Computed values

Bi2Sr4O in I4mm
functional: r²SCAN+rVV10
spontaneous polarisation: 4.7 μC/cm²
switching barrier upper bound: 0.2 meV/atom
polar well depth upper bound: 0.2 meV/atom
non-polar reference's energy above the crystal: 0.2 meV/atom

ZnMg2SeS2 in Cmc21
functional: DFT (r2SCAN)
spontaneous polarisation: 56.8 μC/cm²
switching barrier upper bound: 96.4 meV/atom
polar well depth upper bound: 96.4 meV/atom
ideal switching field upper bound: 28.8 MV/cm
non-polar reference's energy above the crystal: 96.4 meV/atom

batisite (Ti2BaNa2Si4O14) in Ima2
functional: DFT (r2SCAN)
spontaneous polarisation: 24.6 μC/cm²
switching barrier upper bound: 19.0 meV/atom
polar well depth upper bound: 19.0 meV/atom
ideal switching field upper bound: 15.7 MV/cm
non-polar reference's energy above the crystal: 19.0 meV/atom

ordered Cd0.75Zn0.25O in Pmn21
functional: DFT (r2SCAN)
spontaneous polarisation: 67.6 μC/cm²
switching barrier upper bound: 22.5 meV/atom
polar well depth upper bound: 17.1 meV/atom
ideal switching field upper bound: 12.0 MV/cm
non-polar reference's energy above the crystal: 17.1 meV/atom

FeCuPb2Sr2O6 in Pnc2
functional: r²SCAN+U
spontaneous polarisation: 15.4 μC/cm²
switching barrier upper bound: 2.2 meV/atom
polar well depth upper bound: 2.2 meV/atom
ideal switching field upper bound: 2.3 MV/cm
non-polar reference's energy above the crystal: 2.2 meV/atom

ordered Mg0.5Zn0.5Se in Pmc21
functional: r²SCAN+rVV10
spontaneous polarisation: 54.6 μC/cm²
switching barrier upper bound: 123 meV/atom
polar well depth upper bound: 123 meV/atom
ideal switching field upper bound: 30.7 MV/cm
non-polar reference's energy above the crystal: 123 meV/atom

Sb6O7(SO4)2 in Ccc2
functional: DFT (r2SCAN)
spontaneous polarisation: 59.4 μC/cm²
switching barrier upper bound: 59.5 meV/atom
polar well depth upper bound: 59.5 meV/atom
ideal switching field upper bound: 25.1 MV/cm
non-polar reference's energy above the crystal: 59.5 meV/atom

Ca3Mn2O7 in Cmc21
functional: r²SCAN+U
spontaneous polarisation: 3.6 μC/cm²
switching barrier upper bound: 4.1 meV/atom
polar well depth upper bound: 4.1 meV/atom
ideal switching field upper bound: 26.1 MV/cm
non-polar reference's energy above the crystal: 4.1 meV/atom

SrBi2Ta2O9 in Cmc21
functional: r²SCAN+rVV10
spontaneous polarisation: 7.6 μC/cm²
switching barrier upper bound: 10.9 meV/atom
polar well depth upper bound: 10.9 meV/atom
ideal switching field upper bound: 25.0 MV/cm
non-polar reference's energy above the crystal: 10.9 meV/atom
expt.: spontaneous polarisation = 19 μC/cm²

TiZr2Pb3O9 in P3m1
functional: DFT (r2SCAN)
spontaneous polarisation: 75.9 μC/cm²
switching barrier upper bound: 33.2 meV/atom
polar well depth upper bound: 33.2 meV/atom
ideal switching field upper bound: 7.8 MV/cm
non-polar reference's energy above the crystal: 33.2 meV/atom

LaKGeSe4 in P21
functional: r²SCAN+rVV10
spontaneous polarisation: 8.8 μC/cm²
switching barrier upper bound: 4.5 meV/atom
polar well depth upper bound: 4.5 meV/atom
ideal switching field upper bound: 4.4 MV/cm
non-polar reference's energy above the crystal: 4.5 meV/atom

strontium gallate in P21
functional: DFT (r2SCAN)
spontaneous polarisation: 3.2 μC/cm²
switching barrier upper bound: 20.3 meV/atom
polar well depth upper bound: 10.6 meV/atom
ideal switching field upper bound: 194 MV/cm
non-polar reference's energy above the crystal: 10.6 meV/atom

Ni2BiYO6 in R3
functional: r²SCAN+U
spontaneous polarisation: 87.4 μC/cm²
switching barrier upper bound: 221 meV/atom
polar well depth upper bound: 69.7 meV/atom
ideal switching field upper bound: 115 MV/cm
non-polar reference's energy above the crystal: 69.7 meV/atom

CrIn2ScO6 in R3
functional: r²SCAN+U
spontaneous polarisation: 80.7 μC/cm²
switching barrier upper bound: 95.1 meV/atom
polar well depth upper bound: 50.5 meV/atom
ideal switching field upper bound: 50.2 MV/cm
non-polar reference's energy above the crystal: 50.5 meV/atom

ScAg5F8 in C2
functional: DFT (r2SCAN)
spontaneous polarisation: 5.5 μC/cm²
switching barrier upper bound: 29.2 meV/atom
polar well depth upper bound: -13.0 meV/atom
ideal switching field upper bound: 176 MV/cm
non-polar reference's energy above the crystal: -9.6 meV/atom

GaBiO3 in R3c
functional: DFT (r2SCAN)
spontaneous polarisation: 103 μC/cm²
switching barrier upper bound: 53.7 meV/atom
polar well depth upper bound: 53.7 meV/atom
ideal switching field upper bound: 10.5 MV/cm
non-polar reference's energy above the crystal: 53.7 meV/atom

AlBa2SbSe5 in Cmc21
functional: r²SCAN+rVV10
spontaneous polarisation: 23.3 μC/cm²
switching barrier upper bound: 165 meV/atom
polar well depth upper bound: 138 meV/atom
ideal switching field upper bound: 102 MV/cm
non-polar reference's energy above the crystal: 138 meV/atom

CdSr2As2 in Cmc21
functional: r²SCAN+rVV10
spontaneous polarisation: 11.7 μC/cm²
switching barrier upper bound: 79.3 meV/atom
polar well depth upper bound: 79.3 meV/atom
ideal switching field upper bound: 64.5 MV/cm
non-polar reference's energy above the crystal: 79.3 meV/atom

BaLiB9O15 in R3c
functional: DFT (r2SCAN)
spontaneous polarisation: 2.6 μC/cm²
switching barrier upper bound: 0.0 meV/atom
polar well depth upper bound: 0.0 meV/atom
non-polar reference's energy above the crystal: 0.0 meV/atom

ZnBeS2 in Pna21
functional: DFT (r2SCAN)
spontaneous polarisation: 70.8 μC/cm²
switching barrier upper bound: 202 meV/atom
polar well depth upper bound: 202 meV/atom
ideal switching field upper bound: 41.1 MV/cm
non-polar reference's energy above the crystal: 202 meV/atom

strontium tellurite in C2
functional: DFT (r2SCAN)
spontaneous polarisation: 3.3 μC/cm²
switching barrier upper bound: 15.7 meV/atom
polar well depth upper bound: 15.7 meV/atom
ideal switching field upper bound: 63.1 MV/cm
non-polar reference's energy above the crystal: 15.7 meV/atom
expt.: SrTeO3 (phase not stated): spontaneous polarisation = 3.8 μC/cm²

lanthanum scandium borate in C2/c
functional: DFT (r2SCAN)
spontaneous polarisation: 0.0 μC/cm²

B4 magnesium selenide
functional: r²SCAN+rVV10
spontaneous polarisation: 50.6 μC/cm²
switching barrier upper bound: 47.7 meV/atom
polar well depth upper bound: 40.4 meV/atom
ideal switching field upper bound: 20.1 MV/cm
non-polar reference's energy above the crystal: 40.4 meV/atom

CuP3O9 in Cc
functional: DFT (r2SCAN)
spontaneous polarisation: 0.6 μC/cm²
switching barrier upper bound: 2.3 meV/atom
polar well depth upper bound: 2.3 meV/atom
non-polar reference's energy above the crystal: 2.3 meV/atom

Sr2TiO9P2 in Cc
functional: DFT (r2SCAN)
spontaneous polarisation: 10.4 μC/cm²
switching barrier upper bound: 1.0 meV/atom
polar well depth upper bound: 1.0 meV/atom
ideal switching field upper bound: 1.9 MV/cm
non-polar reference's energy above the crystal: 1.0 meV/atom

magnesium zirconate in R3c
functional: DFT (r2SCAN)
spontaneous polarisation: 113 μC/cm²
switching barrier upper bound: 219 meV/atom
polar well depth upper bound: 219 meV/atom
ideal switching field upper bound: 43.3 MV/cm
non-polar reference's energy above the crystal: 219 meV/atom

TiCu3O4 in C2/m
functional: r²SCAN+U
spontaneous polarisation: 0.0 μC/cm²

Hf3CeO8 in P1
functional: DFT (r2SCAN)
spontaneous polarisation: 44.9 μC/cm²
switching barrier upper bound: 90.7 meV/atom
polar well depth upper bound: 90.7 meV/atom
ideal switching field upper bound: 54.9 MV/cm
non-polar reference's energy above the crystal: 90.7 meV/atom

Ir2Ba5O10 in C2221
functional: DFT (r2SCAN)
spontaneous polarisation: 0.0 μC/cm²

gamma-MnS in P63mc
functional: DFT (r2SCAN)
spontaneous polarisation: 59.5 μC/cm²
switching barrier upper bound: 67.4 meV/atom
polar well depth upper bound: 67.4 meV/atom
ideal switching field upper bound: 27.0 MV/cm
non-polar reference's energy above the crystal: 67.4 meV/atom

GaMg2SbN4 in Pmn21
functional: DFT (r2SCAN)
spontaneous polarisation: 119 μC/cm²
switching barrier upper bound: 116 meV/atom
polar well depth upper bound: 116 meV/atom
ideal switching field upper bound: 31.0 MV/cm
non-polar reference's energy above the crystal: 116 meV/atom

La3TeO9B in P63
functional: DFT (r2SCAN)
spontaneous polarisation: 36.4 μC/cm²
switching barrier upper bound: 76.4 meV/atom
polar well depth upper bound: 76.4 meV/atom
ideal switching field upper bound: 47.7 MV/cm
non-polar reference's energy above the crystal: 76.4 meV/atom